CuBaP (P6_3/mmc) | DFT (r2SCAN) | formation energy from the elements: -0.89 eV/atom